Within DD-RSH-CAM, a P_{i} center in YAG (YAG) (remark: the guest may have taken a host atom's site) is found to have a nearest-neighbour distance dNN of P (neighbour: Al), charge -3 of 2.19 angstrom.
A P_{i} center in B3 aluminum arsenide was studied in DFT-r2SCAN, where its nearest-neighbour distance dNN of P (neighbour: Al), charge 0 equals 2.27 angstrom and its nearest-neighbour distance dNN of P (neighbour: Al), charge -1 equals 2.22 angstrom.
A P_{i} center in cubic aluminum antimonide (AlSb) in F-43m was studied in DD-RSH-CAM, where its nearest-neighbour distance dNN of P (neighbour: Al), charge +1 equals 2.24 angstrom and its nearest-neighbour distance dNN of P (neighbour: Al), charge -1 equals 2.27 angstrom.